First-principles data

At the DD-RSH-CAM level, Ta on Sb's site in BiSbTe3 in P2/m (an ordered alloy) (remark: a further charge may be stable; this method missed its lab check) shows a lowest stable charge of 0.00 e.